cubic SrTiO3 (Pm-3m), +1.5% shear strain between [001] and [110] by r2SCAN → absorption edge at α = 10 μm⁻¹ 3.060 eV, reflectance at 589 nm 18.97 %, refractive index n (λ = 589 nm) 2.543, k (589 nm) 0.000, refractive index n (λ = 193 nm) 1.642, k (193 nm) 0.817 [experimental value: unstrained SrTiO3 (cubic perovskite, Pm-3m): refractive index = 2.38 (single crystal, n0)]
zinc oxide (ZnO) (P3m1), -2.4% uniaxial strain along [11-20] by r2SCAN → absorption edge at α = 10 μm⁻¹ 3.048 eV, reflectance at 589 nm 12.51 %, refractive index n (λ = 589 nm) 2.039, k (589 nm) 0.295, refractive index n (λ = 193 nm) 2.014, k (193 nm) 0.399 [experimental value: unstrained ZnO (P63mc): refractive index = 2 (visible)]
lithium silver chloride (LiAg₂Cl₃) (Cmcm) by LDA → absorption edge at α = 10 μm⁻¹ 3.216 eV, reflectance at 589 nm 16.22 %, refractive index n (λ = 589 nm) 2.349, k (589 nm) 0.000, refractive index n (λ = 193 nm) 1.964, k (193 nm) 0.840
palladium tin sulfide (Pd₂SnS₆) (C2/m), on the lattice of Pd2GeS6 by rev-vdW-DF2 → absorption edge at α = 10 μm⁻¹ 1.243 eV, reflectance at 589 nm 52.86 %, refractive index n (λ = 589 nm) 3.784, k (589 nm) 3.037, refractive index n (λ = 193 nm) 2.171, k (193 nm) 1.447
strontium calcium zirconium oxide (SrCaZr₂O₆) (P4/mmm) by DD-PBE0 → absorption edge at α = 10 μm⁻¹ 6.218 eV, reflectance at 589 nm 10.58 %, refractive index n (λ = 589 nm) 1.964, k (589 nm) 0.000, refractive index n (λ = 193 nm) 2.695, k (193 nm) 0.284
lutetium scandium copper oxide (Lu₂ScCuO₆) (P-1) by r2SCAN → absorption edge at α = 10 μm⁻¹ 1.630 eV, reflectance at 589 nm 26.45 %, refractive index n (λ = 589 nm) 2.490, k (589 nm) 1.167, refractive index n (λ = 193 nm) 2.220, k (193 nm) 0.651
CaBi₂GeO₆ (R3) by r2SCAN → absorption edge at α = 10 μm⁻¹ 3.629 eV, reflectance at 589 nm 17.61 %, refractive index n (λ = 589 nm) 2.446, k (589 nm) 0.000, refractive index n (λ = 193 nm) 1.997, k (193 nm) 1.678
lanthanum copper antimonide (La₃Cu₃Sb₄) (I-43d), at 4 GPa by HSE06 → absorption edge at α = 10 μm⁻¹ 1.369 eV, reflectance at 589 nm 55.29 %, refractive index n (λ = 589 nm) 4.693, k (589 nm) 3.094, refractive index n (λ = 193 nm) 1.404, k (193 nm) 2.531